Computed values

crystal	case	method	remark	result
Si(100)-(2×1) with one NH$_2$ and one H on each dimer (NH$_2$ all on the same side of the row) and adsorbed SF$_6$	coverage 0.85 per nm², intact	r2SCAN+rVV10	at best metastable, as a reacted form is lower in r2SCAN+rVV10	minimum nonbonded F(ads)···H(surf) distance 2.35 Å; largest S-F bond length change, adsorbed minus free molecule -0.005 Å
F2 adsorbed on 4H-SiC(0001), with one H on each top Si atom	coverage 1.02 per nm², intact	r2SCAN+rVV10	at best metastable, as a reacted form is lower in r2SCAN+rVV10	minimum nonbonded F(ads)···H(surf) distance 2.64 Å; largest change in F-F bond length on adsorption 0.003 Å